r2SCAN+rVV10 with HSE06 band edges run on AsP (C2/m, monoclinic), Ge substitutional on P, in the growth that favours it most (remark: further charges may be stable) finished: formation energy in the +1 charge state with the Fermi level at the valence band maximum = 0.15 eV, formation energy in the 0 charge state with the Fermi level at the valence band maximum = 0.22 eV, formation energy in the -1 charge state with the Fermi level at the valence band maximum = 0.55 eV
r2SCAN with HSE06 band edges run on NaRhZrO4 (Imma), Mg on Na's site, in the growth that favours it most finished: formation energy in the +1 charge state with the Fermi level at the valence band maximum = -1.14 eV, formation energy in the 0 charge state with the Fermi level at the valence band maximum = 0.82 eV
r2SCAN with HSE06 band edges run on Mg₅CdS₆ (C2/m, monoclinic), Mg self-interstitial, in the growth that favours it most (remark: further charges may be stable) finished: formation energy in the +2 charge state with the Fermi level at the valence band maximum = -0.12 eV
r2SCAN+rVV10 with HSE06 band edges run on BaPdTe (I41md), N on Te's site, in the growth that favours it most finished: formation energy in the +1 charge state with the Fermi level at the valence band maximum = 2.95 eV, formation energy in the 0 charge state with the Fermi level at the valence band maximum = 2.77 eV, formation energy in the -1 charge state with the Fermi level at the valence band maximum = 3.42 eV